formula  space group  system  method  remark  result
gas-phase dissociative electron attachment e⁻ + SiMe3(CF3) → SiMe3⁻ + CF3  -  -  r²SCAN-D4//ωB97X-D3(BJ)  not checked against measurements  thermochemical threshold energy at 0 K 3.01 eV
reaction C2H6* → 2 CH3* on Si-terminated C54-TiSi2(111)  -  -  harmonic transition-state theory on RPBE//rev-vdW-DF2  -  log10 of the backward rate constant in s⁻¹ (300 °C, per site at unit coverages) -5.7; log10 of the reaction probability per collision from the gas (300 °C) -25.2
amorphous Ta2O5 with 4.7 OH per nm²  -  tetrakis(dimethylamido)hafnium adsorbed on a full inhibitor layer of aniline (bound by aniline + OH* → C6H6N* + H2O; 3.9 per nm²), 1.27 nm² cell  transition-state theory on rev-vdW-DF2//r²SCAN+rVV10  not checked against measurements; one patch of a glass that a learned potential made; the slab has a lower form; with estimated vibrations  log10 of the rate constant of molecular desorption in s⁻¹ (150 °C) 12.5
the reaction BHF* → BH* + F* on Mo(321)  -  -  r²SCAN+rVV10//rev-vdW-DF2  not checked against measurements  reaction energy (each species adsorbed separately) -0.94 eV
hydroxylated monoclinic ZrO2(-111), with 4.5 bridging OH per nm²  -  reaction O-H* + O-Zr(NEtMe)3* → (O)2Zr(NEtMe)2* + HNEtMe (later ligand exchange; following O-H* + Zr(NEtMe)4 → O-Zr(NEtMe)3* + HNEtMe; the grafted Zr is bonded to two O of the surface), 1.33 nm² cell  ωB97M-V//r²SCAN+rVV10  not checked against measurements  reaction energy (to the separated products, at the best site found) 0.92 eV; reaction energy (to the adsorbed products, before desorption) 0.73 eV
ordered Hf0.5Zr0.5O2  Pc  substitutional Fe impurity at the Hf site (FeHf), polar orthorhombic phase, Hf and Zr in alternate (001) planes, charge -1, spin 5/2, about C1 symmetry, nucleus: O with 1 Fe at 1.97 Å, 1 Hf at 2.14 Å and 1 Zr at 2.14 Å, 1.97 Å from the atom with the most spin  r²SCAN on HSE06 geometries  -  quadrupole coupling eQVzz/h of ¹⁷O 2.03 MHz; net spin on the atom (in its Voronoi cell) 0.164 electrons
prereactive complex in the gas-phase abstraction reaction of H atoms with Zn(CH3)2 forming Zn(CH2)(CH3) and H2  -  2S+1 = 2  ωB97X-D3(BJ)  -  entropy at 298 K and 1 bar relative to the separated reactants -62.0 J/(mol K); Zn-H distance (additional bond between the two reactants) 1.55 Å; Zn-H Mayer bond order (additional bond between the two reactants) 0.93; total Hirshfeld charge on the first reactant's atoms 0.19 e; net spin population on the first reactant's atoms 0.98
amorphous Al2O3 with 7.2 OH per nm²  -  reaction O-H* + GeH4 → O-GeH3* + H2, 1.11 nm² cell  ωB97M-V//r²SCAN+rVV10  r2SCAN+rVV10 missed its lab check on barriers; a higher saddle may lie on the way; a lower path may exist; includes a surface proton's move; one patch of a glass that a learned potential made; other bonds change too; the slab has a lower form  activation barrier (from the adsorbed state) 1.93 eV
reaction La(OH)3(g) + e⁻ → La(OH)2⁺(g) + OH⁻(g) + e⁻  -  -  B2GP-PLYP-D3(BJ)//ωB97X-D3(BJ)  not checked against measurements  thermochemical threshold energy at 0 K 8.41 eV
a-InGaZnO4 (cooling rate 3 K/ps)  -  O atom (bonded to 1 In and 2 Ga; 3.15 Å from the defect) at an O vacancy (charge +2; the missing O was bonded to 2 Ga and 1 Zn; nearest metals Ga at 1.9 Å, Zn at 1.9 Å, Ga at 2.0 Å, Zn at 3.2 Å and Zn at 3.3 Å)  r2SCAN  not checked against measurements; a learned potential made the glass; without the cell's charged background, about 0.2 eV higher per unit of positive charge; with the core hole its sign may differ  initial-state O 1s binding-energy shift (relative to its element's mean in the defect-free film) 0.09 eV; initial-state O 1s binding-energy shift (relative to the same atom without the defect) -0.41 eV
clean Si(001)-2×1  -  band of the symmetric Ge-H stretch of GeH3 bonded to Si (one mode per cell) at the reacting site after the step GeH4(g) → GeH3* + H* (at the two atoms of one dimer (bare Si and bare Si)), 2.4 nm² cell  r²SCAN+rVV10  the product may have lower forms  mean length of the stretching bonds 1.530 Å; Cartesian force constant between the bond's two atoms (along the bond) 15.7 eV/Å²
clean (111) surface of bixbyite In2O3  -  reaction In* + Hdmae(g) → In(dmae)* + H* (on O) (dmae = 2-dimethylaminoethoxide) at a top In atom (originally bonded to 5 O), 1.78 nm² surface cell  HSE06-D3(BJ)//r²SCAN+rVV10  not checked against measurements  reaction energy of the ligand's uptake -2.34 eV
a shorted capacitor of polar (Pca21) Hf0.5Zr0.5O2 (001) between Mo(110) electrodes  -  8 cation planes thick, ordered alloy, bcc Mo strained to fit the film, abrupt single-domain model, polarization counted from cubic fluorite, with 1 O added for each outermost cation at its top interface, at the bottom electrode  TASK on r²SCAN+rVV10 geometries  the same calculation in r2SCAN+rVV10 missed its lab check; includes any change in the interface's bonding  change in the electron barrier on polarization switching (pointing away from the electrode minus toward it) 0.18 eV
an adlayer of atomic N on Al-terminated θ-CuAl2(001)  -  1.46 nm² cell  rev-vdW-DF2  not checked against measurements; the surface itself rearranges  mean formation energy per adsorbate (10.9 per nm², against N2(g)) -1.78 eV; mean formation energy per adsorbate (13.7 per nm², against N2(g)) -1.53 eV
V_Si near the 4H-SiC/SiO2 interface, SiO2 on both polar faces  -  0.7 Å into the 4H-SiC from interface 1, the Si face, (0001), of 4H-SiC against SiO2, at a site bonded to 3 C + 1 O  HISS  one site in one model; not converged with the cell's size; the same calculation in HSE06 missed its lab check  transition level above valence band of 4H-SiC (-2/-3) 3.25 eV
RuAl  Pm-3m  [100] tensile test under a steady hydrostatic tensile preload of 2 GPa, otherwise free to deform, stress and strain zeroed after preloading  r2SCAN  -  strain enthalpy (at 1% tensile strain) 0.9 meV/atom; strain enthalpy (at 2.5% tensile strain) 5.7 meV/atom; strain enthalpy (at 5% tensile strain) 22.1 meV/atom; strain enthalpy (at 7.5% tensile strain) 47.5 meV/atom; strain enthalpy (at 10% tensile strain) 80.8 meV/atom; strain enthalpy (at 12.5% tensile strain) 120.9 meV/atom
gas-phase dissociation Fe(CO)4(CNMe) → Fe(CO)3(CNMe) + CO  -  CNMe: methyl isocyanide  B2GP-PLYP-D3(BJ)//ωB97X-D3(BJ)  not checked against measurements; the double hybrid and the other functionals disagree; a ground state's spin is unsure; spin-contaminated  bond dissociation energy at 0 K 3.79 eV
4H-SiC  -  substitutional Y impurity at the C site (YC), 4H phase, Y displaced from the quasi-cubic C site on relaxation, +2 charge state with 1 unpaired spin, 1×10²⁰ defects per cm³, without phonon-electron scattering  PBEsol (partly with r²SCAN force constants) + T-matrix and Boltzmann transport  the same calculation in r2SCAN missed its lab check on dopants that give free carriers; the defect's scattering is probably a little low; leaves out scattering by the defect's spin or reorientation; from a small supercell, whose images affect the defect strongly  mean phonon-defect scattering rate from the force-constant change alone (2 THz) 0.81 ns⁻¹; mean phonon-defect scattering rate from the force-constant change alone (3 THz) 6.1 ns⁻¹; mean phonon-defect scattering rate from the force-constant change alone (4 THz) 110 ns⁻¹; mean phonon-defect scattering rate from the force-constant change alone (6 THz) 120 ns⁻¹; mean phonon-defect scattering rate from the force-constant change alone (8 THz) 220 ns⁻¹; mean phonon-defect scattering rate from the force-constant change alone (12 THz) 240 ns⁻¹
2H-MoTe2  -  substitutional Y impurity at the Mo site (YMo)  DD-RSH-CAM  this charge state isn't settled  distance from the Y atom to its nearest neighbour, Te (charge 0) 2.92 Å; displacement of the Y atom from the lattice site (charge 0) 0.01 Å; distance from the Y atom to its nearest neighbour, Te (charge -1) 2.91 Å; displacement of the Y atom from the lattice site (charge -1) 0.05 Å; distance from the Y atom to its nearest neighbour, Te (charge -2) 2.91 Å; displacement of the Y atom from the lattice site (charge -2) 0.05 Å
HgIn  R-3m  -  r2SCAN  -  lattice constant a (hexagonal axes) 3.730 Å; lattice constant c (hexagonal axes) 12.868 Å
fluorinated silicate glass (SiOF) containing 7 at.% F (Si36F8O68 cell)  -  reaction Si-O + H2O → Si-OH + H-O of one molecule with one Si-O bond, minimum over the sampled bonds of this type  r²SCAN on r²SCAN+rVV10 geometries  the same calculation in r2SCAN+rVV10 missed its lab check on reaction energies; the glass is a bond-switching model  reaction energy (from the free gas and the empty glass, negative if favourable) -0.28 eV
layer of surface-bound OH on (021)-oriented ZrSi2 with silicon termination (unit cell with c < a < b)  -  surface cell area 0.92 nm²  rev-vdW-DF2  not checked against measurements; the surface itself rearranges  mean formation energy per adsorbate (8.7 per nm², against H2O(g) and H2(g)) -1.19 eV
Al- and F-doped o-HfO2 (Pca2₁), Al on 6.25% of cation sites and F on 3.12% of anion sites  -  no applied stress, one SQS realization with cell contents Hf30Al2O62F2  HSE06  not checked against measurements  Hill bulk modulus 196 GPa; Hill shear modulus 102 GPa
(101)-oriented SiO2 in the alpha-cristobalite phase with 4.9 surface F atoms per nm²  -  etch step (*O)3SiF + CHF3(g) → (*O)2SiF2 + *OCHF2 (CHF3 breaking the Si-O back bond), 1.63 nm² surface cell  HSE06-D3(BJ)//r²SCAN+rVV10 with a CCSD(T) cluster correction  r2SCAN+rVV10 missed its lab check on barriers  activation barrier (from the adsorbed state) 3.12 eV; transition-state energy (relative to the separated reactants) 2.93 eV; reverse barrier 2.36 eV; overall barrier (largest rise from any state to a later one) 3.12 eV
SiC (polytype 4H, P63mc) with 3.8×10²⁰ cm⁻³ of Al impurities at 0.781% occupancy of the Si sublattice  -  ordered neutral h-site dopants, 4 C neighbors, undoped-host lattice (r2SCAN), site sym. 3m, w/o SOC  r2SCAN  the same calculation in HSE06 missed its lab check; another form is close in energy, and other methods may prefer it  optical effective mass of the holes 1.24 m_e; unscreened plasma energy 0.649 eV
rutile SnO2  -  substitutional Au impurity at the Sn site (AuSn), defects of charge +1 at 1×10²⁰ cm⁻³, no scattering by free electrons or holes, mean over crystal directions  HSE06 (partly with r²SCAN force constants) + T-matrix and Boltzmann transport  the same calculation in r2SCAN missed its lab check on dopants that give free carriers  lattice thermal conductivity at 300 K (with only the defect's mass change) 41.1 W/(m K)
process TeHBr(g) + e⁻ → TeH(g) + Br⁺(g) + 2e⁻  -  -  r²SCAN-D4//ωB97X-D3(BJ)  not checked against measurements  thermochemical threshold energy at 0 K 13.89 eV
gas-phase ion-pair formation e⁻ + AlMe2(OEt) → AlMe2⁺ + OEt⁻ + e⁻  -  -  r²SCAN-D4//ωB97X-D3(BJ)  not checked against measurements  thermochemical threshold energy at 0 K 9.45 eV
gaseous Ti(tBu)Cl3  -  name: (tert-butyl)trichlorotitanium  r²SCAN-D4//ωB97X-D3(BJ)  not checked against measurements  vertical ionization energy 8.85 eV; vertical electron affinity 1.33 eV; adiabatic electron affinity 1.86 eV; anion vertical detachment energy 2.16 eV
amorphous multicomponent oxide with In, Ga and Zn cations in a mole ratio of 2:3:1  -  O atom (bonded to 1 In, 1 Ga and 2 Zn at 1.88 to 2.28 Å), sample 1, generated by quenching, no defect introduced  r2SCAN  such values missed their lab check; a learned potential made the glass  quadrupole coupling C_Q of ¹⁷O 4.28 MHz; field-gradient asymmetry η 0.84
gas-phase dissociation nPrCOOH → CH2C(O)OH + C2H5  -  parent molecule: butyric acid  r²SCAN-D4//ωB97X-D3(BJ)  not checked against measurements  bond dissociation energy at 0 K 3.21 eV
beta-Ga2O3  C2/m  Co on Ga's site, charge -1, spin 3/2, on the Ga site with 6 O at a mean 2.00 Å, about Cs symmetry, nucleus: Ga with 4 O at 1.81 to 1.87 Å, 3.34 Å from the atom with the most spin, mean of 2 alike  HSE06  the isotropic part lacks core polarization  principal ⁶⁹Ga hyperfine value (smallest in size) 1.91 MHz; principal ⁶⁹Ga hyperfine value (middle in size) 2.57 MHz; principal ⁶⁹Ga hyperfine value (largest in size) 3.38 MHz